Simulation summary

PBE+D3 predicts that rhombohedral Mg₂PCl (space group R3m) has a Hill-averaged shear modulus G_H of 11.36 GPa, an aggregate Young's modulus Y (VRH) of 30.58 GPa, an elastic stiffness coefficient c11 of 72.09 GPa, an elastic stiffness coefficient c12 of 40.33 GPa and an elastic stiffness coefficient c13 of 18.70 GPa.
PET-OMat-S (machine-learned potential) predicts that orthorhombic Fe₃CoB₄ (space group C222₁) has a Hill-averaged shear modulus G_H of 133.5 GPa, an aggregate Young's modulus Y (VRH) of 341.1 GPa, a max. Γ phonon freq. (computed cell) of 736.9 cm-1, a relative energy vs. Imm2 ordering of 7.079 meV per atom, a Voigt-Reuss-Hill Poisson ratio ν_VRH of 0.277 and a v_L (polycrystal) of 7.841 km s⁻¹.
LDA predicts that tetragonal Hg₅Se₄Te (space group I4̄m2) has a Hill-averaged shear modulus G_H of 14.33 GPa, an aggregate Young's modulus Y (VRH) of 39.53 GPa, an elastic stiffness coefficient c11 of 80.95 GPa, an elastic stiffness coefficient c12 of 35.17 GPa, an elastic stiffness coefficient c13 of 49.25 GPa and an elastic stiffness coefficient c33 of 63.03 GPa.
MACE-MPA-0 (machine-learned potential) gives orthorhombic Sn₃C₂Ge (space group Imm2) a Hill-averaged shear modulus G_H of 34.88 GPa, an aggregate Young's modulus Y (VRH) of 92.91 GPa, a Voigt-Reuss-Hill Poisson ratio ν_VRH of 0.332, an empirical Vickers hardness estimate of 5.268 GPa, a v_L (polycrystal) of 4.704 km s⁻¹ and a shear sound speed (polycrystalline) of 2.361 km s⁻¹.
PBEsol predicts that orthorhombic SnSiGe₂ (space group Pmm2) has a Hill-averaged shear modulus G_H of 40.48 GPa, an aggregate Young's modulus Y (VRH) of 100.2 GPa, a Voigt-Reuss-Hill Poisson ratio ν_VRH of 0.237, an empirical Vickers hardness estimate of 6.112 GPa, a v_L (polycrystal) of 4.903 km s⁻¹ and a shear sound speed (polycrystalline) of 2.877 km s⁻¹.
LDA predicts that cubic In₄Sb₃P (space group P4̄3m) has a Hill-averaged shear modulus G_H of 24.11 GPa, an aggregate Young's modulus Y (VRH) of 62.50 GPa, an elastic stiffness coefficient c11 of 73.18 GPa, an elastic stiffness coefficient c12 of 40.11 GPa, an elastic stiffness coefficient c44 of 31.04 GPa and a Voigt-Reuss-Hill Poisson ratio ν_VRH of 0.296.
rev-vdW-DF2 gives CdHg4S5 (space group I-4m2) (remark: doubtful) a Hill-averaged shear modulus G_H of 12.86 GPa, an aggregate Young's modulus Y (VRH) of 35.72 GPa, an elastic stiffness coefficient c11 of 76.47 GPa, an elastic stiffness coefficient c12 of 35.54 GPa, an elastic stiffness coefficient c13 of 49.07 GPa and an elastic stiffness coefficient c33 of 61.55 GPa.
MACE-MPA-0 (machine-learned potential) predicts that Ti4Ga3Al (space group Pmmm) has a Hill-averaged shear modulus G_H of 70.95 GPa and an aggregate Young's modulus Y (VRH) of 178.5 GPa.
PBE gives cubic In₃GaAs₄ (space group P4̄3m) a Hill-averaged shear modulus G_H of 27.93 GPa, an aggregate Young's modulus Y (VRH) of 70.87 GPa, an elastic stiffness coefficient c11 of 76.19 GPa, an elastic stiffness coefficient c12 of 38.43 GPa, an elastic stiffness coefficient c44 of 36.33 GPa and a Voigt-Reuss-Hill Poisson ratio ν_VRH of 0.269.
CHGNet 0.3.0 (machine-learned potential) gives NiNbO4 (space group P2/c) a Hill-averaged shear modulus G_H of 23.18 GPa, an aggregate Young's modulus Y (VRH) of 63.34 GPa, a Voigt-Reuss-Hill Poisson ratio ν_VRH of 0.366, a v_L (polycrystal) of 4.544 km s⁻¹, a shear sound speed (polycrystalline) of 2.087 km s⁻¹ and a Debye temperature (elastic) of 312.8 K.
PBE gives Sn4GeC3 (space group P-43m) a Hill-averaged shear modulus G_H of 54.32 GPa, an aggregate Young's modulus Y (VRH) of 135.7 GPa, an elastic stiffness coefficient c11 of 142.5 GPa, an elastic stiffness coefficient c12 of 63.72 GPa, an elastic stiffness coefficient c44 of 67.36 GPa and a Voigt-Reuss-Hill Poisson ratio ν_VRH of 0.249.
MACE-MPA-0 (machine-learned potential) predicts that ZrGe3O8 (space group Cmmm) has a Hill-averaged shear modulus G_H of 104.0 GPa, an aggregate Young's modulus Y (VRH) of 262.5 GPa, a Voigt-Reuss-Hill Poisson ratio ν_VRH of 0.262, a v_L (polycrystal) of 7.518 km s⁻¹, a shear sound speed (polycrystalline) of 4.268 km s⁻¹ and a Debye temperature (elastic) of 643.2 K.
PET-OMat-S (machine-learned potential) gives rhombohedral W₄Ti (space group R3̄m) a Hill-averaged shear modulus G_H of 88.13 GPa, an aggregate Young's modulus Y (VRH) of 236.8 GPa, an elastic stiffness coefficient c11 of 367.0 GPa, an elastic stiffness coefficient c12 of 195.1 GPa, an elastic stiffness coefficient c13 of 194.8 GPa and an elastic stiffness coefficient c33 of 362.7 GPa.
SevenNet-l3i5 (machine-learned potential) gives rhombohedral ScRuFe₂O₆ (space group R3) a Hill-averaged shear modulus G_H of 46.51 GPa, an aggregate Young's modulus Y (VRH) of 127.9 GPa, an elastic stiffness coefficient c11 of 248.8 GPa, an elastic stiffness coefficient c12 of 156.8 GPa, an elastic stiffness coefficient c13 of 134.3 GPa and an elastic stiffness coefficient c33 of 207.8 GPa.
SevenNet-0 (machine-learned potential) gives SrZnSi2O6 (space group C2/c) a Hill-averaged shear modulus G_H of 50.80 GPa, an aggregate Young's modulus Y (VRH) of 129.8 GPa, a Voigt-Reuss-Hill Poisson ratio ν_VRH of 0.278, a v_L (polycrystal) of 6.285 km s⁻¹, a shear sound speed (polycrystalline) of 3.487 km s⁻¹ and a Debye temperature (elastic) of 503.3 K.
PET-OMat-S (machine-learned potential) predicts that tetragonal TaCoAl₂ (space group I4/mmm) (remark: not the ground state) has a Hill-averaged shear modulus G_H of 36.00 GPa, an aggregate Young's modulus Y (VRH) of 99.41 GPa, an elastic stiffness coefficient c11 of 167.6 GPa, an elastic stiffness coefficient c12 of 148.4 GPa, an elastic stiffness coefficient c13 of 114.2 GPa and an elastic stiffness coefficient c33 of 167.2 GPa.
PBE predicts that monoclinic InAlAsBi (space group Pm) has a Hill-averaged shear modulus G_H of 21.69 GPa, an aggregate Young's modulus Y (VRH) of 55.71 GPa, a Voigt-Reuss-Hill Poisson ratio ν_VRH of 0.284, a v_L (polycrystal) of 3.558 km s⁻¹, a shear sound speed (polycrystalline) of 1.954 km s⁻¹ and a Debye temperature (elastic) of 206.2 K.
SevenNet-0 (machine-learned potential) predicts that tetragonal Mg₂Ni₂Sn (space group P4/mbm) has a Hill-averaged shear modulus G_H of 21.28 GPa, an aggregate Young's modulus Y (VRH) of 59.09 GPa, an elastic stiffness coefficient c11 of 127.5 GPa, an elastic stiffness coefficient c12 of 96.38 GPa, an elastic stiffness coefficient c13 of 72.47 GPa and an elastic stiffness coefficient c33 of 90.23 GPa.
PET-OMat-S+D3(BJ) (machine-learned potential) gives trigonal InGa₂N₃ (space group P3m1) a Hill-averaged shear modulus G_H of 83.30 GPa, an aggregate Young's modulus Y (VRH) of 211.2 GPa, an elastic stiffness coefficient c11 of 276.2 GPa, an elastic stiffness coefficient c12 of 88.77 GPa, an elastic stiffness coefficient c13 of 75.89 GPa and an elastic stiffness coefficient c33 of 333.9 GPa.
PET-OMat-S (machine-learned potential) gives AlFeCo2 (space group P4/mmm) a Hill-averaged shear modulus G_H of 99.05 GPa, an aggregate Young's modulus Y (VRH) of 251.6 GPa, an elastic stiffness coefficient c11 of 336.5 GPa, an elastic stiffness coefficient c12 of 72.24 GPa, an elastic stiffness coefficient c13 of 139.3 GPa and an elastic stiffness coefficient c33 of 266.2 GPa.
MACE-MPA-0+D3(BJ) (machine-learned potential) predicts that hexagonal In₂GaAlS₆ (space group P6̄m2) has a Hill-averaged shear modulus G_H of 32.08 GPa, an aggregate Young's modulus Y (VRH) of 86.17 GPa, an elastic stiffness coefficient c11 of 129.7 GPa, an elastic stiffness coefficient c12 of 90.61 GPa, an elastic stiffness coefficient c13 of 53.32 GPa and an elastic stiffness coefficient c33 of 168.9 GPa.
PET-OMat-S (machine-learned potential) predicts that rhombohedral Bi₂RuFeO₆ (space group R3) (remark: not the ground state) has a Hill-averaged shear modulus G_H of 32.93 GPa, an aggregate Young's modulus Y (VRH) of 89.35 GPa, an elastic stiffness coefficient c11 of 187.0 GPa, an elastic stiffness coefficient c12 of 127.2 GPa, an elastic stiffness coefficient c13 of 70.68 GPa and an elastic stiffness coefficient c33 of 104.2 GPa.
MACE-MPA-0 (machine-learned potential) gives InGa5P3As3 (space group Pm) a Hill-averaged shear modulus G_H of 36.04 GPa and an aggregate Young's modulus Y (VRH) of 92.40 GPa.
PET-MAD-S 1.6 (machine-learned potential) gives rhombohedral NaSbSeTe (space group R3m) a Hill-averaged shear modulus G_H of 17.19 GPa, an aggregate Young's modulus Y (VRH) of 43.64 GPa, an elastic stiffness coefficient c11 of 62.07 GPa, an elastic stiffness coefficient c12 of 20.96 GPa, an elastic stiffness coefficient c13 of 19.52 GPa and an elastic stiffness coefficient c33 of 43.84 GPa.